Simulation summary

When the dissociation of adsorbed CH<sub>3</sub>NC(CH<sub>3</sub>)NCH into adsorbed CH<sub>3</sub>NC(CH<sub>3</sub>)N and CH on the Al-terminated NiAl(100) surface is calculated with rev-vdW-DF2, the breaking C-N bond distance at the TS is 2.10 Å, the magnitude of the TS imaginary frequency with the slab atoms held fixed is 349 cm-1, the net Bader charge of the adsorbate at the transition state is -2.71 e and the ZPE(TS) − ZPE(reactant state) is -0.06 eV.
We ran rev-vdW-DF2 on surface reaction CH<sub>3</sub>N(CH)CH<sub>3</sub>* → N(CH<sub>3</sub>)<sub>2</sub>* + CH* over Al-terminated D0_23-ZrAl<sub>3</sub>(110) and found that its breaking C-N bond distance at the TS is 2.25 Å, its magnitude of the TS imaginary frequency with the slab atoms held fixed is 232 cm-1, its net Bader charge of the adsorbate at the transition state is -1.90 e and its ZPE(TS) − ZPE(reactant state) is -0.09 eV.
When CH<sub>2</sub>NN(a) → CH<sub>2</sub>(a) + N<sub>2</sub>(a) on the platinum (111) surface is calculated with rev-vdW-DF2, the breaking C-N bond distance at the TS is 2.02 Å, the magnitude of the TS imaginary frequency with the slab atoms held fixed is 336 cm-1, the net Bader charge of the adsorbate at the transition state is -0.04 e and the ZPE(TS) − ZPE(reactant state) is -0.08 eV.